Calculated properties

Formula  Symmetry  Case  Theory  Result
Ti₄Co₃Pd  R3̄m  -  DFT (r2SCAN)  lattice parameter a 4.302 Å; lattice constant c 21.04 Å
Mn₃ZnC  Pm3̄m  point defect Ga(Zn), on 1 of 7 sublattice sites  DFT (r2SCAN)  lattice parameter a 3.973 Å; ⟨d⟩ from the doped site to its 12 NNs 2.807 Å; change in cell volume per atom 0.192 %
La₄PtPd₃  Pmm2  -  DFT (r2SCAN)  lattice parameter a 3.979 Å; b-axis length 4.601 Å; lattice constant c 11.15 Å; crystallographic density Dx 8.702 g cm⁻³; mean NN distance 3.047 Å; Pd–neighbour distance averaged over the 9 closest atoms 3.098 Å
L12 Ag₃In  -  point defect Ru(Ag), on 1 of 24 sublattice sites  DFT (r2SCAN)  lattice parameter a 4.174 Å; ⟨d⟩ from the doped site to its 12 NNs 2.916 Å; change in cell volume per atom -0.800 %
CoAl6Si2  P-62m  Ge substituting for Si, 25% Ge  DFT (r2SCAN)  lattice parameter a 6.565 Å; lattice constant c 3.681 Å; ⟨d⟩ from the doped site to its 9 NNs 2.719 Å; change in cell volume per atom 0.956 %
Mg₃IrGa₃Ge₂  P31m  point defect Sb(Ge), on 1 of 6 sublattice sites  DFT (r2SCAN)  lattice parameter a 6.869 Å; lattice constant c 3.943 Å; ⟨d⟩ from the doped site to its 9 NNs 2.920 Å; change in cell volume per atom 2.565 %
MgSe  Pmmn  -  hybrid DFT (HSE06)  lattice parameter a 4.226 Å; b-axis length 12.99 Å; lattice constant c 6.211 Å
FeIr₂Pd  R3m  -  DFT-PBEsol  lattice parameter a 2.682 Å; lattice constant c 25.79 Å; crystallographic density Dx 16.96 g cm⁻³; mean NN distance 2.564 Å; minimum distance between any two atoms 2.525 Å
La2Pd5Zn2  P4/mmm  -  DFT (r2SCAN)  lattice parameter a 4.252 Å; lattice constant c 9.394 Å
V₄AgTe₈  I4̄m2  point defect I(Te) (4-fold site), on 1 of 16 sublattice sites  DFT-PBEsol  lattice parameter a 7.718 Å; lattice constant c 10.94 Å; ⟨d⟩ from the doped site to its 4 NNs 2.822 Å; change in cell volume per atom 0.935 %
FeRhNi₂  P4/mmm  -  DFT (r2SCAN)  lattice parameter a 3.595 Å; lattice constant c 3.676 Å
RuPtAl₂  P4/mmm  -  DFT (r2SCAN)  lattice parameter a 4.176 Å; lattice constant c 3.121 Å
Au₂Al  -  film with its surfaces parallel to the (001) planes, approximately 11 Å thick  DFT-PBEsol  lattice parameter a 2.984 Å; b-axis length 2.984 Å; mean NN distance 2.654 Å
H2VSeO5  P-1  -  rVV10  lattice parameter a 5.864 Å; b-axis length 6.097 Å; lattice constant c 6.373 Å
La₂YLuO₆  P2₁/c  point defect Hf(Lu), on 1 of 4 sublattice sites  DFT (r2SCAN)  lattice parameter a 5.851 Å; b-axis length 6.040 Å; lattice constant c 10.22 Å; ⟨d⟩ from the doped site to its 6 NNs 2.124 Å; change in cell volume per atom -0.713 %
YSb4Te7  P-3m1  -  r2SCAN+D3(BJ)  lattice parameter a 4.353 Å; lattice constant c 23.94 Å